Calculated properties

## SiH2I2 adsorbed on bare NiSi(010), in the setting Pnma, whose b is the shortest axis, coverage 0.89 per nm², intact
r2SCAN+rVV10 results
remark: not checked against measurements; partly dissociated, with a bond stretched by over 18%; the thin slab distorts; the surface is metastable, as it has a lower form; at best metastable, as a reacted form is lower in r2SCAN+rVV10
E$_{ads}$ (negative for stable adsorption): -2.45 eV

## am-InGaZnO$_4$, O atom (bonded to 2 In, 1 Ga and 1 Zn; 2.83 Å from the defect) at interstitial H (charge -1; as H on metal; nearest metals In at 1.9 Å, In at 1.9 Å, Ga at 2.8 Å, Ga at 2.8 Å and Zn at 3.2 Å)
LAK on r2SCAN geometries results
remark: such values missed their lab check; a learned potential made the glass; usually not the lowest form at this charge; includes a lasting rearrangement of the glass
¹⁷O QCC (C_Q): 3.21 MHz

## loss of one H atom from adsorbed RhH(PF$_3$)$_4$ to the Al/Rh-terminated RhAl(110) surface, leaving Rh(PF$_3$)$_4$* and H*
harmonic transition-state theory on rev-vdW-DF2 results
remark: this method missed its lab check on barriers; further bonds break past the saddle
log10 of the forward rate constant in s⁻¹ at 200 °C: 10.8
log10 of the forward rate constant in s⁻¹ at 300 °C: 11.1
log10 of the forward rate constant in s⁻¹ at 400 °C: 11.3
lg(k$_{rev}$/s⁻¹) at 300 °C, site-normalised, unit coverages: -0.8
log10 of the reactive sticking coefficient at 300 °C: -1.9

## Mo(110), with half a layer of O in threefold hollows (2×1), C atom (in C2H5O; bonded to 2 H, O and C) of reacted Si(OEt)4 (split into C6H15O3Si (on Mo and O) and C2H5O (on Mo)), coverage 0.89 per nm²
r2SCAN ΔSCF on r2SCAN+rVV10 geometries results
remark: its lab check passed, but had no case like this; other products may be lower
C 1s core-electron binding energy (CEBE) from E$_F$ on a scale anchored to one measured line: 286.15 eV

## gaseous Sn(CH2tBu)Cl3, name: trichloro(neopentyl)tin
ωB97M-V//ωB97X-D3(BJ) results
C 2p contribution to the hole orbital after ionisation without geometry relaxation: 49 %
Cl 3p contribution to the hole orbital after ionisation without geometry relaxation: 36 %
H 1s contribution to the hole orbital after ionisation without geometry relaxation: 5 %
Sn 5p contribution to the hole orbital after ionisation without geometry relaxation: 5 %
r$_{rms}$ of the orbital vacated on vertical ionisation: 2.5 Å

## a-Al$_2$O$_3$ with an OH site density of 7.2 sites/nm², reaction WCl5 → WCl4* + Cl*, lateral cell area: 1.11 nm²
ωB97M-V//r2SCAN+rVV10 results
remark: not checked against measurements; one patch of a glass that a learned potential made; other bonds change too; the product is barely a minimum; the slab has a lower form
final-state energy with products adsorbed, relative to reactants at infinite separation: -1.97 eV

## cleavage of oxygen from surface-bound HCHO, with CH$_2$ and O both staying adsorbed, on Mo$_3$Si(110) terminated by silicon
harmonic transition-state theory on r2SCAN+rVV10//rev-vdW-DF2 results
remark: the same calculation in rev-vdW-DF2 missed its lab check on barriers
log10 of the forward rate constant in s⁻¹ at 200 °C: 5.9
log10 of the forward rate constant in s⁻¹ at 300 °C: 7.2
log10 of the forward rate constant in s⁻¹ at 400 °C: 8.1
lg(k$_{rev}$/s⁻¹) at 300 °C, site-normalised, unit coverages: -0.6
log10 of the reactive sticking coefficient at 300 °C: 0.0

## oxygen vacancy (V_O) in amorphous indium gallium zinc oxide with In:Ga:Zn = 5:1:6, electron chemical potential at the CBM, ½O$_2$ as the reservoir
DFT-HSE06 results
remark: a learned potential made the glass; not checked against measurements
σ(E$_f$) at the most stable site across samples, q = +2: 0.36 eV
σ(E$_f$) at the most stable site across samples, q = 0: 0.20 eV

## HfSi (hafnium monosilicide) [#62], Si on Hf's site paired with one Hf vacancy
RPBE + transition-state theory with r2SCAN vibrations results
remark: the same calculation in r2SCAN missed its lab check on diffusion in compounds; a lower path may exist
lg D of the migrating defect in the [001] direction (c axis), D in cm² s⁻¹, 300 °C: -27.0

## substitutional B on one Si site 4.5 Å below the Si-terminated CoSi$_2$(111) surface
BEEF-vdW on rescaled rev-vdW-DF2 geometries results
remark: the same calculation in rev-vdW-DF2 missed its lab check on pure metals; the thin clean slab is slightly more stable with its upper planes slid; a whole plane shifted sideways, so it may depend on the slab's size
B-on-Si defect formation energy E$_f$ (chemical potentials: gas-phase BH$_3$ − 3/2 H$_2$ for B, elemental solid for Si): 0.50 eV

## cell of 16 MgO formula units in the NaCl structure with 4 Be substituting for Mg, one quasi-random cell, (111) film at -2% biaxial strain, space group P1, pseudocubic axes a ≤ b ≤ c, single domain at 0 K and fixed strain
DFT (LDA) results
remark: not checked against measurements; for one orientation of the dopants; r2SCAN+rVV10 missed a lab check of how strain shifts anatase's soft mode; r2SCAN+rVV10 misses the rise in permittivity seen in real (Be,Mg)O films
induced out-of-plane polarisation at a field of 1 MV/cm, in the softer sense: 0.83 μC/cm2
out-of-plane energy storage density at 1 MV/cm (softer polarity): 0.42 J/cm³

## aqueous cleavage of the Si-H bond of Si(OSiH3)(SiH3)(OH)-H (a cluster model of silicon with oxygen) by OH⁻, 3 additional explicit water molecules, 1 M etchant, associative mechanism
PBE0-D3(BJ)/SMD//B3LYP-D4 results
remark: this method missed its lab check; the change with temperature is unreliable
log₁₀(k$_{TST}$/s⁻¹) per bond (80 °C, [etchant] = 1 M): 6.2